Calculated properties

Within r2SCAN+rVV10, Cs3Ti3Te11 [P2_1/c, monoclinic] is found to have a net magnetic moment μ of 0.00 μ_B/atom.

Within r2SCAN+U, Rb5Np2F12 [P-1, triclinic] is found to have a net magnetic moment μ of 0.37 μ_B/atom.

Within r2SCAN+U+rVV10, TlMnSnCl5 [C2/c, monoclinic] is found to have a net magnetic moment μ of 0.00 μ_B/atom.

Within r2SCAN+U+rVV10, CrOF [Pmmn] is found to have a net magnetic moment μ of 0.00 μ_B/atom.